DFT results

θ-phase TaN(0001) capped by one monolayer of NH in the next N positions, tetrakis(dimethylamido)hafnium adsorbed, A = 0.89 nm² per cell by r²SCAN+rVV10 (remark: a structure isn't fully relaxed) → Δμ per cell on adsorption (positive for positive end outward) -0.01 e Å, work function change ΔΦ on adsorption 0.04 eV, zero-point energy (ZPE) contribution to the adsorption energy 0.04 eV, harmonic ΔS of adsorption at 250 °C and 1 bar -224 J/(mol K)